First-principles data

compound, case, method, remark, result
abstraction saddle point of the gas-phase reaction TaF5 + GeH3 → TaF4 + GeH3F, along the doublet reaction coordinate, ωB97X-D3(BJ), -, imaginary frequency ν‡ (absolute value) 164 1/cm; tantalum–germanium interatomic distance for the additional bond joining the reactants 2.88 Å; Mayer bond order (MBO) of the additional Ta–Ge bond linking the reactants 0.45; net Hirshfeld charge on the first reactant moiety -0.27 e; net unpaired spin population on the atoms from the first reactant 0.77
amorphous In-Zn-O with In:Zn = 1:5, "O atom (neighbours Zn at 1.96 Å (which has 4 O), Zn at 2.01 Å (4 O), Zn at 2.04 Å (4 O), In at 2.17 Å (3 O); 2.91 Å from the defect) at an O vacancy (charge 0; the missing O was bonded to 2 In and 2 Zn; nearest metals In at 1.7 Å, Zn at 1.9 Å, Zn at 2.1 Å, In at 2.9 Å and Zn at 3.2 Å), broadened by 1 eV, energy scale aligned to the experimental peak of ZnO", LAK with a full core hole on r2SCAN geometries, not checked against measurements; a learned potential made the glass; it may ionize in a larger cell, X-ray absorption cross-section σ at O K-edge peak 1 of 3 0.94 Mb; oxygen K-edge photoabsorption cross section at peak 2 of 3 1.07 Mb; oxygen K-edge X-ray absorption cross section at peak 3 of 3 0.42 Mb
single Nb atom on free-standing monolayer 1H-MoS2 doped with O at both S sites of one column, as adsorbed, r2SCAN+rVV10, this method missed its lab check, distance from the sheet's mid-plane 2.26 Å
Si solute atom at a CSL interface of Cu(111) and Ti(0001), "one solute per 0.66 nm² of interface, lattice-matched at 4:3 surface cells with a 30° twist, mismatch strain of -0.6% and -0.6% taken up by Ti", PBEsol, "the same calculation in r2SCAN missed its lab check; an idealized interface, with no sites tried inside the Ti; the conductor would break within itself first", "Rice-Wang embrittlement energy per solute atom, signed negative for embrittlers and positive for cohesion enhancers, solute ending up on the Ti fracture surface 0.44 eV"